Calculated properties

MgHf2Ti (P4/mmm, #123) was studied in PBEsol, where its cell volume per atom equals 20.4 Å3/atom.
TiRh3 (Pm-3m) (-1.5% uniaxial strain along [001]) was studied in PBEsol, where its DOS near E_F (about ±0.2 eV) equals 0.907 states/eV per atom, its mean Fermi speed equals 4.105 10⁵ m/s, its elastic strain energy equals 2.567 meV atom⁻¹ and its axial stress under uniaxial loading (tensile positive) equals -3.993 GPa.